crystal, system, theory, remark, "Et − Ev (+2/+1), In0.5Ga0.5As [eV]", "Et − Ev (+1/0), In0.5Ga0.5As [eV]"
a Ga dangling bond (backed by three As) with Si in place of the Ga near the interface of Al2O3 on In0.5Ga0.5As(110), "0.8 Å into the In0.5Ga0.5As from interface 2, the lower (110) face of In0.5Ga0.5As against Al2O3", HISS, one site in one model; the same calculation in HSE06 missed its lab check, 0.19, 0.76